Simulation summary

1. O vacancy in the vicinity of the a-InGa$_3$Zn$_2$O$_8$/a-Al$_2$O$_3$ interface, 2.0 Å into the amorphous Al2O3 from interface 1: hybrid DFT (HSE06) (remark: one site in one model; shallow levels aren't counted; includes a wider rearrangement of the stack; a lower structure may be missing) most stable charge state over the full E$_F$ range of the a-InGa$_3$Zn$_2$O$_8$ bandgap 2 e
2. aluminum substituting for gallium near the interface of amorphous HfO$_2$ on amorphous InGa$_3$Zn$_2$O$_8$, 1.1 Å into the amorphous InGa3Zn2O8 from interface 1: HISS (remark: one site in one model; shallow levels aren't counted) most stable charge state over the full E$_F$ range of the a-InGa$_3$Zn$_2$O$_8$ bandgap 0.00 e